First-principles data

Compound	Case	Method	Remark	O 1s BE shift (initial state only) vs. mean O BE of the defect-free film [eV]	O 1s binding energy shift in the initial-state approximation, relative to the same atom without the defect [eV]
amorphous indium-gallium oxide (1:1 In:Ga)	O atom (bonded to 1 In and 2 Ga; 3.75 Å from the defect) at an O vacancy (charge +2; the missing O was bonded to 3 In; nearest metals In at 2.7 Å, In at 2.7 Å, Ga at 2.8 Å, In at 2.9 Å and In at 3.2 Å)	DFT-r2SCAN	not checked against measurements; a learned potential made the glass; without the cell's charged background, about 0.2 eV higher per unit of positive charge; with the core hole its sign may differ	0.07	0.12
amorphous Ga-Zn oxide (Ga:Zn = 1:5)	O atom (bonded to 1 Ga and 3 Zn; 2.70 Å from the defect) at interstitial H (charge -1; as a hydroxyl; nearest metals Zn at 2.4 Å, Zn at 2.5 Å, Zn at 2.5 Å, Zn at 2.6 Å and Ga at 2.8 Å)	DFT-r2SCAN	not checked against measurements; a learned potential made the glass; metals trap two of the electrons, and in HSE06 such forms are almost never as stable as charge +1; includes a lasting rearrangement of the glass; without the cell's charged background, about 0.2 eV higher per unit of positive charge; with the core hole its sign may differ	0.24	0.11
amorphous gallium-zinc oxide (1:2 Ga:Zn)	O atom (bonded to 1 Ga and 2 Zn; 3.38 Å from the defect) at an O vacancy (charge 0; the missing O was bonded to 3 Ga; nearest metals Ga at 1.4 Å, Ga at 1.7 Å, Ga at 2.4 Å, Zn at 3.4 Å and Zn at 3.7 Å)	DFT-r2SCAN	not checked against measurements; a learned potential made the glass; includes a lasting rearrangement of the glass; with the core hole its sign may differ	-0.20	-0.29
amorphous In-Ga-Zn oxide (In:Ga:Zn = 4:2:3)	O atom (bonded to 2 In and 1 Ga; 3.09 Å from the defect) at an O vacancy holding one H (charge -1; as H on metal; the missing O was bonded to 1 In, 1 Ga and 1 Zn; nearest metals Ga at 1.8 Å, Zn at 2.5 Å, In at 2.6 Å, Zn at 3.0 Å and In at 3.5 Å)	DFT-r2SCAN	not checked against measurements; a learned potential made the glass; it may ionize in a larger cell; metals trap two of the electrons, and in HSE06 such forms are almost never as stable as charge +1; without the cell's charged background, about 0.2 eV higher per unit of positive charge; with the core hole its sign may differ	0.10	-0.08
amorphous multicomponent oxide with In, Ga and Zn cations in a mole ratio of 1:1:4	O atom (bonded to 2 In and 2 Zn; 3.12 Å from the defect) at an O vacancy holding one H (charge +1; as H on metal; the missing O was bonded to 1 In, 1 Ga and 2 Zn; nearest metals Ga at 1.8 Å, Zn at 2.0 Å, In at 2.5 Å, Zn at 2.6 Å and Ga at 3.2 Å)	DFT-r2SCAN	not checked against measurements; a learned potential made the glass; without the cell's charged background, about 0.2 eV higher per unit of positive charge; with the core hole its sign may differ	0.01	0.02
amorphous In-Zn oxide (In:Zn = 2:1)	O atom (bonded to 2 In and 1 Zn; 3.30 Å from the defect) at interstitial H (charge +1; as a hydroxyl; nearest metals Zn at 2.4 Å, In at 2.6 Å, In at 2.7 Å, In at 2.7 Å and Zn at 3.0 Å)	DFT-r2SCAN	not checked against measurements; a learned potential made the glass; includes a lasting rearrangement of the glass; without the cell's charged background, about 0.2 eV higher per unit of positive charge; with the core hole its sign may differ	-0.01	0.03
amorphous In-Zn oxide (In:Zn = 1:5)	O atom (bonded to 3 In and 1 Zn; 3.54 Å from the defect) at interstitial H (charge +1; as a hydroxyl; nearest metals Zn at 2.4 Å, Zn at 2.5 Å, Zn at 2.5 Å, Zn at 2.6 Å and In at 2.7 Å)	DFT-r2SCAN	not checked against measurements; a learned potential made the glass; without the cell's charged background, about 0.2 eV higher per unit of positive charge; with the core hole its sign may differ	-0.01	0.10
amorphous multicomponent oxide with In, Ga and Zn cations in a mole ratio of 2:3:1	O atom (bonded to 2 In and 1 Ga; 2.58 Å from the defect) at an O vacancy with one H 2.0 Å away (charge -1; as H on metal; the missing O was bonded to 1 In and 2 Ga; the metals nearest to the vacant site are In at 1.5 Å, Ga at 2.0 Å, Ga at 2.6 Å, Zn at 3.3 Å and Ga at 3.4 Å)	DFT-r2SCAN	not checked against measurements; a learned potential made the glass; it may ionize in a larger cell; metals trap two of the electrons, and in HSE06 such forms are almost never as stable as charge +1; without the cell's charged background, about 0.2 eV higher per unit of positive charge; with the core hole its sign may differ	-0.47	0.20
amorphous In-Ga-Zn oxide (In:Ga:Zn = 2:1:1)	O atom (bonded to 2 In, 1 Ga and 1 Zn; 2.87 Å from the defect) at an O vacancy holding one H (charge -1; as H on metal; the missing O was bonded to 3 In and 1 Zn; nearest metals In at 1.8 Å, In at 2.1 Å, Zn at 2.2 Å, In at 2.3 Å and Ga at 3.2 Å)	DFT-r2SCAN	not checked against measurements; a learned potential made the glass; it may ionize in a larger cell; metals trap two of the electrons, and in HSE06 such forms are almost never as stable as charge +1; without the cell's charged background, about 0.2 eV higher per unit of positive charge; with the core hole its sign may differ	0.34	-0.05
amorphous indium-zinc oxide (1:2 In:Zn)	O atom (bonded to 1 In and 3 Zn; 3.24 Å from the defect) at interstitial H (charge -1; as a hydroxyl; nearest metals Zn at 2.4 Å, Zn at 2.5 Å, In at 2.9 Å, Zn at 3.0 Å and In at 3.1 Å)	DFT-r2SCAN	not checked against measurements; a learned potential made the glass; it may ionize in a larger cell; metals trap two of the electrons, and in HSE06 such forms are almost never as stable as charge +1; includes a lasting rearrangement of the glass; without the cell's charged background, about 0.2 eV higher per unit of positive charge; with the core hole its sign may differ	-0.05	-0.11
amorphous indium-gallium oxide (2:1 In:Ga)	O atom (bonded to 2 In and 1 Ga; 3.36 Å from the defect) at an O vacancy (charge +2; the missing O was bonded to 3 In; nearest metals In at 2.3 Å, In at 2.6 Å, Ga at 2.9 Å, In at 3.3 Å and Ga at 3.4 Å)	DFT-r2SCAN	not checked against measurements; a learned potential made the glass; without the cell's charged background, about 0.2 eV higher per unit of positive charge; with the core hole its sign may differ	-0.40	-0.01
amorphous multicomponent oxide with In, Ga and Zn cations in a mole ratio of 1:2:1	O atom (bonded to 1 In, 1 Ga and 2 Zn; 3.15 Å from the defect) at an O vacancy (charge 0; the missing O was bonded to 1 In and 2 Ga; nearest metals Ga at 1.5 Å, Ga at 1.8 Å, In at 2.9 Å, In at 2.9 Å and Zn at 3.2 Å)	DFT-r2SCAN	not checked against measurements; a learned potential made the glass; with the core hole its sign may differ	-0.11	-0.20
amorphous Ga2O3	O atom (bonded to 3 Ga; 2.68 Å from the defect) at an O vacancy holding two H (charge 0; as two H on metals; the missing O was bonded to 3 Ga; nearest metals Ga at 1.8 Å, Ga at 1.9 Å, Ga at 2.0 Å, Ga at 2.8 Å and Ga at 3.2 Å)	DFT-r2SCAN	not checked against measurements; a learned potential made the glass; with the core hole its sign may differ	0.09	0.19
amorphous gallium-zinc oxide (5:1 Ga:Zn)	O atom (bonded to 2 Ga and 1 Zn; 3.85 Å from the defect) at interstitial H (charge +1; as a hydroxyl; nearest metals Ga at 2.3 Å, Zn at 2.4 Å, Zn at 2.8 Å, Ga at 3.0 Å and Ga at 3.3 Å)	DFT-r2SCAN	not checked against measurements; a learned potential made the glass; without the cell's charged background, about 0.2 eV higher per unit of positive charge; with the core hole its sign may differ	0.03	0.50
amorphous indium-zinc oxide (5:1 In:Zn)	O atom (bonded to 2 In and 1 Zn; 2.87 Å from the defect) at interstitial H (charge -1; as H on metal; nearest metals Zn at 1.7 Å, In at 2.0 Å, Zn at 2.5 Å, Zn at 3.2 Å and In at 3.3 Å)	DFT-r2SCAN	not checked against measurements; a learned potential made the glass; usually not the lowest form at this charge; without the cell's charged background, about 0.2 eV higher per unit of positive charge; with the core hole its sign may differ	-0.62	0.03
amorphous multicomponent oxide with In, Ga and Zn cations in a mole ratio of 1:4:1	O atom (bonded to 1 In, 2 Ga and 1 Zn; 2.58 Å from the defect) at an O vacancy holding one H (charge +1; as H on metal; the missing O was bonded to 1 In, 2 Ga and 1 Zn; nearest metals Ga at 1.8 Å, Zn at 2.1 Å, Ga at 2.3 Å, In at 2.4 Å and Ga at 3.5 Å)	DFT-r2SCAN	not checked against measurements; a learned potential made the glass; without the cell's charged background, about 0.2 eV higher per unit of positive charge; with the core hole its sign may differ	0.42	0.35